Computed values

an O vacancy with added N near the interface of Si4O5N2 on Si(001) (0.3 Å into the amorphous Si4O5N2 from interface 1) was studied in r²SCAN (remark: one site in one model; shallow levels aren't counted), where its stable charge across the gap of Si equals -1 e.

A Si dangling bond (backed by three Si, a centre of the Pb family) with added CH3 near the interface of SiO2/Si(001) (model 3) (in the silicon, 0.9 Å away from interface 1) was studied in HISS (remark: one site in one model; shallow levels aren't counted; a lower structure may be missing; its depth differs with its charge), where its stable charge across the gap of Si equals 0.00 e.